We ran vdW-DF3-opt2 on monoclinic NaHTe [P21/m] and found that its volume is 23.5 Å³/atom.